Computed values

| Crystal | Symmetry | System | Functional | Remark | Surface energy [J/m²] | expt. |
|---|---|---|---|---|---|---|
| HfNb3N4(100) surface | Imm2 | 7.5 Å film | PBE | - | 2.46 | - |
| SiO2(010) surface | Pna2_1 | 10.6 Å film | revPBE | doubtful: it includes the strain energy of another functional's geometry | 1.77 | SiO2 (amorphous): mean surface energy = 0.259 J/m² (296 K, surface in air, HF solution calorimetry) |
| K2AgTaS4(010) surface | Fddd | 10.1 Å film | LAK | doubtful: it includes the strain energy of another functional's geometry | 0.27 | - |
| rhombohedral Sb(11-20) surface | - | 8.8 Å film | r2SCAN | doubtful: it includes the strain energy of another functional's geometry | 0.36 | - |
| Hf2Zr3N5(100) surface | C2/m | 4.6 Å film | MACE-MPA-0 (machine-learned potential) | - | 2.49 | - |
| chalcopyrite BeSnP2(110) surface | - | 3.8 Å film | BLYP | doubtful: it includes the strain energy of another functional's geometry | 0.52 | - |
| layered hexagonal AlN(11-20) surface | - | 6.6 Å film | PBE | - | 1.98 | - |
| Co3Al4(001) surface | C2/m | 9.0 Å film | PBEsol | - | 1.87 | - |
| B33 HfNi(001) surface | - | 12.0 Å film | LDA | doubtful: it includes the strain energy of another functional's geometry | 2.37 | - |
| L10 NiFe(110) surface | - | 7.0 Å film | PBEsol | - | 2.76 | - |
| chalcopyrite AgInS2(110) surface | - | 6.2 Å film | PBEsol | - | 0.42 | - |
| LiLaBi2(100) surface | P4/nmm | 6.8 Å film | PET-OMat-S (machine-learned potential) | - | 0.74 | - |
| AgCuZn2(110) surface | P4/mmm | 6.4 Å film | WC | - | 1.55 | - |
| orthorhombic Cu2GeSe3(100) surface | - | 4.0 Å film | PBEsol | - | 0.36 | - |
| Na2AgSn(10-10) surface | P6_3/mmc | 12.6 Å film | WC | doubtful: it includes the strain energy of another functional's geometry | 0.65 | - |
| Ga2Al3As4Sb | R3m | (11-20) surface, 8.3 Å film | PBE | - | 0.56 | - |
| MnHgSeTe(11-20) surface | P3m1 | 4.4 Å film | LDA | not the ground state; doubtful: it includes the strain energy of another functional's geometry | 0.33 | - |
| Ta2O5(010) surface | Cmmm | 13.0 Å film | PBEsol | - | 0.75 | - |
| GeSiO4 | P-421m | (100) surface, 6.5 Å film | PBEsol | doubtful: it includes the strain energy of another functional's geometry | 1.24 | - |
| alpha-KHF2(100) surface | - | 8.2 Å film | PET-OMAD-S (machine-learned potential) | - | 0.22 | - |
| wurtzite GaP(11-20) surface | P6_3mc | 3.8 Å film | PET-OMAD-S (machine-learned potential) | - | 0.70 | GaP (zinc-blende, F-43m): surface energy = 1.9 J/m² ((110) face) |
| B2 YCu(110) surface | - | 12.1 Å film | PET-MAD-S 1.6 (machine-learned potential) | - | 1.05 | - |
| Ta6CN5(010) surface | Amm2 | 13.7 Å film | PBE | - | 3.17 | - |
| Au2O3(010) surface | Fdd2 | 6.4 Å film | SevenNet-0+D3(BJ) (machine-learned potential) | - | 0.99 | - |
| MgZnO2 | P4/mmm | (110) surface, 12.7 Å film | r²SCAN+D4 | - | 1.10 | - |
| CaF2-type CoSi2(110) surface | - | 9.4 Å film | MACE-MPA-0 (machine-learned potential) | - | 1.61 | - |
| Cd4As2S(11-20) surface | P3m1 | 6.7 Å film | r2SCAN | doubtful: it includes the strain energy of another functional's geometry | 0.29 | - |
| CsCl-type CsI(110) surface | - | 12.7 Å film | PBE+D3(BJ) | doubtful: it includes the strain energy of another functional's geometry | 0.20 | - |
| W2Si3Ge(010) surface | Amm2 | 4.6 Å film | MACE-MPA-0 (machine-learned potential) | - | 1.65 | - |
| rock-salt LiCl | Fm-3m | (110) surface, 3.6 Å film | PBEsol | - | 0.28 | - |
| Be3HgS2Se2(11-20) surface | R3m | 9.1 Å film | PET-OMAD-S (machine-learned potential) | - | 0.22 | - |
| PtCu4 | Immm | (001) surface, 13.0 Å film | r2SCAN | - | 1.95 | - |